We ran PBEsol on orthorhombic Pd₅PtGe₃ (space group Amm2) and found that its volume is 14.8 Å³ per atom.